DFT results

| formula | case | functional | remark | piezoelectric constant e33 [C/m²] | piezoelectric constant e31 [C/m²] | piezoelectric constant e15 [C/m²] | piezoelectric constant e31,f of a clamped film [C/m²] |
|---|---|---|---|---|---|---|---|
| wurtzite GaN co-doped with Mg (25% of cation sites) and Hf (25% of cation sites) | unstressed single-domain crystal, disorder represented by a single Ga₂₄Mg₁₂Hf₁₂N₄₈ quasirandom cell | PBEsol | not checked against measurements | 2.47 | -0.49 | -0.26 | -2.16 |